r²SCAN gives a substitutional lithium impurity at the gallium site (site 1 of 3) in Sc4Ga3Ge (scandium gallium germanide) (Pmm2, no. 25) (1 in 12) a density of states N(E) averaged over approximately E_F ± 0.4 eV of 0.728 states/eV per atom. r²SCAN predicts that a (10-10)-oriented surface of Mg-Y-Ir-Pt compound Mg3Y3IrPt2 (P-62m, no. 189) (18.9 Å film) has a vacuum work function of 3.10 eV. HSE06 gives Rb4Sn2Te9I (P1, no. 1) (far pair) (remark: doubtful: it includes the strain energy of another functional's geometry) a pair association energy (negative favors association) of -0.620 eV. HSE06 predicts that a (11-20)-oriented HgZn4SeTe4 surface (R3m, no. 160) (4.3 Å film) has an E_surf of 0.16 J m-2. vdW-DF-C09 predicts that a substitutional lead impurity at the indium site in indium arsenate (Cmcm, no. 63) (1 in 8) has a M_tot per cell of 0.921 μB and a largest on-site spin moment of 0.219 μB. PBEsol+D3(BJ) predicts that a substitutional boron impurity at the silicon site (site 1 of 2) in keatite (silica) (1 in 12) has a M_tot per cell of 1 μB and a largest on-site spin moment of 0.247 μB. PBEsol gives a (1 0 0)-oriented surface of TbIr2Ge2 (terbium iridium germanide) (P4/nmm, no. 129) (8.3 Å film) a magnetization M of 1.18 μB/atom. PBEsol gives InCrBF6 (P1, no. 1) a unit-cell parameter a of 4.809 Å, a mass density of 3.287 g/cm^3, an average nearest-neighbor distance of 1.663 Å and an average bond length from In to its 2 closest atoms of 2.272 Å. vdW-DF2 predicts that V2FeCoPtNi3 (Imm2, no. 44) has a density of states N(E) averaged over approximately E_F ± 0.4 eV of 1.026 states/eV per atom, a spin polarization near the Fermi level of -16.73 % and a largest on-site spin moment of 2.598 μB. mBEEF predicts that a slab model of the (0001) surface of Nb-W compound Nb4W3 (about 13 Å thick ({111} on the underlying cubic axes), with Cr for the outermost W) (remark: doubtful) has a density of states N(E) averaged over approximately E_F ± 0.2 eV of 0.875 states/eV per atom. PBEsol gives a neutral vacancy on the chlorine sublattice (site 4 of 5) in Li4CuCl5 (lithium copper chloride) (R3m, no. 160) (40-atom cell) a M_tot per cell of 1 μB and a largest on-site spin moment of 0.040 μB. r²SCAN gives B11 TiAu (P4/nmm, no. 129) a density of states N(E) averaged over approximately E_F ± 0.2 eV of 0.503 states/eV per atom and a mean carrier speed at the Fermi energy of 4.439 10⁵ m/s.